formula, system, functional, remark, defect-induced band shift relative to the Fermi level in cation plane 1 [eV], defect-induced band shift relative to the Fermi level in cation plane 2 [eV], defect-induced band shift relative to the Fermi level in cation plane 3 [eV], defect-induced band shift relative to the Fermi level in cation plane 4 [eV], defect-induced band shift relative to the Fermi level in cation plane 5 [eV], defect-induced band shift relative to the Fermi level in cation plane 6 [eV]
a shorted capacitor of wurtzite Al0.67Sc0.33N (0001) between Mo(110) electrodes, "8 cation planes thick, ordered alloy with zigzag chains of the rarer cation, bcc Mo strained to fit the film, abrupt single-domain model, polarized from bottom to top, with one N vacancy in the layer of cation plane 2 from the bottom, one per 83 Å², neutral cell, planes counted from the interface that the polarization points away from", r²SCAN+rVV10, not checked against measurements, -0.09, -0.24, -0.08, -0.05, -0.04, -0.03